At the HSE06-D3(BJ)//r2SCAN+rVV10 with a ωB97M-V cluster correction level, the reaction O-Al(iBu)2* + H2O → O-Al(iBu)(OH)* + isobutane (co-reactant's ligand exchange; following O-H* + Al(iBu)3 → O-Al(iBu)2* + isobutane; the grafted Al is bonded to one O and one OH of the surface) on α-cristobalite SiO2(101) with a single-silanol density of 4.9 nm⁻² (slab area 1.63 nm² per cell) (remark: not checked against measurements; includes a rearrangement of the surface) shows a pre-reaction adsorption energy (negative = energetically favorable) of -0.88 eV.

At the DFT-r2SCAN level, the (111) facet of cubic MgO (magnesium monoxide) (Fm-3m) (Mg termination, O site 1.22 Å deeper than the outermost atom, 17.0 Å slab with O-terminated back face, cleaved at a 1.21 Å interplanar gap, geometry optimized with 1×1 periodicity) (remark: may depend on the slab's thickness) shows an outward displacement from the ideal bulk position of 0.01 Å, a magnitude of the lateral shift from the unrelaxed bulk position of 0.00 Å, a q_Bader of -1.88 e, a shortest oxygen-magnesium distance of 2.101 Å and a site-resolved magnetic moment of 0.00 μB.

At the DFT-HSE06 level, a complex of a substitutional Hf impurity at the Y site and a substitutional Ge impurity at the Y site in cubic yttrium sesquioxide (ground-state structure at each charge state q) (remark: not checked against measurements) shows a ΔE^f (q = 0, hydrostatic, ΔV/V_0 = -1.5%) of -56 meV, a ΔE^f (q = 0, hydrostatic, ΔV/V_0 = +1.5%) of 46 meV, a change in defect formation energy at -2% biaxial strain in the (001) plane, most favorable orientation, charge state 0 of -176 meV, a change in defect formation energy at +2% biaxial strain in the (001) plane, most favorable orientation, charge state 0 of -80 meV, a strain-induced shift in formation energy for the lowest-energy defect orientation, uniaxial stress along [110], -1% strain, q = 0 of -69 meV and a strain-induced shift in formation energy for the lowest-energy defect orientation, uniaxial stress along [110], +1% strain, q = 0 of -23 meV.

At the rev-vdW-DF2 level, the band of the Si-N stretch of NH2 bonded to Si (one mode per cell) at the reacting site after the step NH3(g) → NH2* + H* (at the two atoms of one dimer (bare Si and bare Si)) on clean 2×1-reconstructed Si(001) surface (supercell cross-section 2.4 nm²) (remark: not checked against measurements; the product may have lower forms) shows a surface-normal component of the infrared intensity per cell of 12 km/mol.

At the DFT-r2SCAN level, a Zn atom (bonded to 4 O; 3.90 Å from the defect) at interstitial H (charge +1; as a hydroxyl; nearest metals Zn at 2.6 Å, In at 2.6 Å, Ga at 2.6 Å, In at 2.7 Å and Zn at 2.8 Å) in InGaZnO4 in the amorphous state (remark: not checked against measurements; a learned potential made the glass; includes a lasting rearrangement of the glass; without the cell's charged background, about 0.2 eV higher per unit of positive charge; with the core hole its sign may differ) shows an initial-state Zn 1s core-level binding energy shift relative to the Zn average in the defect-free film of 0.04 eV and an initial-state zinc 1s core-electron binding energy minus that of the same atom without the defect of -0.03 eV.

At the RPBE//rev-vdW-DF2 level, the elementary step HCHO* → CH2* + O* on D0₂₃-type ZrAl3(110) with Al termination shows an E_TS − E_IS, with the adsorbed reactant as initial state of 0.87 eV and an E_TS − E(gas-phase reactant) of -0.47 eV.

At the ωB97M-V/SMD//B3LYP-D4 level, the aqueous cleavage of the Si-Ge bond of SiH2-Ge on an edge of a ten-atom cage cut from silicon and capped with H, as on a (100) face, with Si elsewhere (a cluster model of SiGe) by HF2⁻ (associative pathway, 3 additional explicit waters, etchant concentration 1 mol/L) (remark: this method missed its lab check; no saddle was found, so a constrained structure stands in for it) shows a second-step (Si–Ge bond scission) transition-state electronic energy relative to the reactants at infinite separation of 18.9 kJ/mol.

At the DD-r2SCAN level, N on O's site in rutile SnO2 (P42/mnm) (net spin 0 μB at charge +5 and 1 μB at charge +4) (remark: it has rearranged away from the named sites; the same atoms are lower as another defect; an unsure charge correction; such values missed their lab check) shows a full width at half maximum of the emission band at 0 K for electron capture at charge +5 of 0.58 eV.

According to B3LYP-D4/C-PCM with no outer waters, Au(C2H3O2)(OH)⁻ (aq) (linear, singlet, ligand bound by 1 carboxyl O; ligand, in any protonation state: acetate) has a gold–carboxyl oxygen bond length of 2.052 Å and a gold–hydroxide bond length of 2.012 Å.

According to rev-vdW-DF2, the band of the symmetric N-H stretch of NH2 bonded to Si (one mode per cell) at the reacting site after the step N-H* + HfI4 → N-HfI3* + HI on (0001) face of beta-Si3N4 carrying 6.0 NH2 sites and 6.0 NH sites per nm² (supercell cross-section 1.5 nm²) (remark: the product may have lower forms) has a mean bond distance of the stretching bonds of 1.022 Å.

According to HSE06 on r2SCAN geometries, a Ga atom (bonded to 4 O at 1.84 to 1.87 Å) in a-InGaZnO (In:Ga:Zn = 1:4:1) (quenched sample no. 3, free of defects) (remark: such values missed their lab check; a learned potential made the glass) has a quadrupole interaction constant C_Q of the ⁷¹Ga nucleus of -20.5 MHz.

At the harmonic transition-state theory on RPBE//rev-vdW-DF2 level, the reaction Ni(EtCp)2* → Ni(EtCp)* + (EtCp)* on Al-terminated NiAl(100) (remark: DFT didn't follow the whole path) shows a base-10 logarithm of the forward reaction rate constant in s⁻¹ at 200 °C of 8.0, a base-10 logarithm of the forward reaction rate constant in s⁻¹ at 300 °C of 8.9, a base-10 logarithm of the forward reaction rate constant in s⁻¹ at 400 °C of 9.5, a log10(k_rev/s⁻¹) at 300 °C, per site at unit coverages of -19.6 and a log10 of the fraction of gas-phase collisions with the surface that lead to reaction at 300 °C of -5.5.

At the DFT-HSE06 level, a complex of a substitutional Nb impurity at the Zr site and a substitutional Cl impurity at the O site in monoclinic zirconium(IV) oxide (charge 0, spin 1, on the O site with 3 Zr at a mean 2.09 Å, about C1 symmetry, nucleus: O with 1 Nb at 2.11 Å and 3 Zr at 2.14 to 2.26 Å, 2.11 Å from the atom with the most spin) shows a principal component of A(¹⁷O) with the smallest absolute value of 0.21 MHz, an intermediate-magnitude principal value of the ¹⁷O hyperfine tensor of 5.15 MHz, an oxygen-17 hyperfine interaction tensor eigenvalue farthest from zero of -5.63 MHz and a core-polarisation term of the isotropic ¹⁷O HFCC of 2.32 MHz.

At the HSE06 on r2SCAN geometries level, an O atom (bonded to 3 In at 2.09 to 2.28 Å) in a-InGaZnO (In:Ga:Zn = 1:3:6) (quenched sample no. 8, free of defects) (remark: such values missed their lab check; a learned potential made the glass) shows a ¹⁷O quadrupolar coupling constant C_Q of 5.62 MHz.

At the harmonic transition-state theory on rev-vdW-DF2 level, the acac-release step BH2OC(CH3)(CHC(CH3)(O))* ⟶ acac* + BH2* at the Ru(10-11) surface (acac: acetylacetonate) (remark: this method missed its lab check on barriers; a lower, chelated state may have been missed) shows a base-10 logarithm of the forward reaction rate constant in s⁻¹ at 200 °C of 4.5, a base-10 logarithm of the forward reaction rate constant in s⁻¹ at 300 °C of 5.9 and a base-10 logarithm of the forward reaction rate constant in s⁻¹ at 400 °C of 6.9.

At the G0W0@ωB97X-D3(BJ)//ωB97X-D3(BJ) level, gaseous MoF2(NH2) (name: amidodifluoromolybdenum) (remark: not checked against measurements) shows an E_B of occupied level 7 (numbered from the HOMO, degenerate levels grouped) of 14.7 eV, an E_B of occupied level 8 (numbered from the HOMO, degenerate levels grouped) of 15.1 eV, an E_B of occupied level 9 (numbered from the HOMO, degenerate levels grouped) of 15.3 eV, an E_B of occupied level 10 (numbered from the HOMO, degenerate levels grouped) of 15.6 eV, an E_B of occupied level 11 (numbered from the HOMO, degenerate levels grouped) of 17.3 eV and an E_B of occupied level 12 (numbered from the HOMO, degenerate levels grouped) of 26.9 eV.